Calculated properties

formula & system & method & remark & net areal density of Ru atoms added per cycle at 300 °C [atoms/nm²] & net areal density of Ru atoms added per cycle at 400 °C [atoms/nm²] \\
\hline
thermal Ru ALD on Ru(0001) using sequential pulses of (ethylbenzene)(1,3-butadiene)Ru(0), CH3CH2I and H2 & doses: 10 Pa for 2 s then 100 Pa for 10 s then 100 Pa for 10 s, with 5 s purges, PhEt: ethylbenzene & a mean-field microkinetic model on rev-vdW-DF2 (worse than guessing on published processes) & this model missed its lab check; the precursor already loosens a ligand as it lands; the model has no sink for the precursor's carbon, so any that stays limits growth; by-products leave only because the model's crowding weakens their binding; self-limited growth, with solid C favoured & 0.16 & 0.34 \\